DFT (PBEsol) run on LaPd2Sb2Zr, slab model of the (11-20) surface, slab thickness of about 9 Å, indexed in the ordered cell, La atoms nearest the surface replaced with Gd finished: density of states within about 0.2 eV of the Fermi level = 0.979 states/eV per atom, spin polarisation near the Fermi level = -27.10 %, largest spin moment on one atom = 6.972 μB
vdW-DF-cx run on VW2 in I4/mmm finished: density of states within about 0.2 eV of the Fermi level = 0.450 states/eV per atom, mean Fermi velocity = 6.896 10⁵ m/s